First-principles data

Task: estimate the hybrid DFT (HSE06) result for Y-site Sn (SnY) in cubic Y$_{2}$O$_{3}$ (Ia$\bar{3}$, cubic) (on the Y site with 6 O neighbours at a mean 2.28 Å, net spin 0 μB at charge -1 and 1 μB at charge -2) (remark: one charge is never the lowest (negative U); such energies were too low in their lab check).
Answer: vertical photoionisation energy for electron release from charge state -2 1.70 eV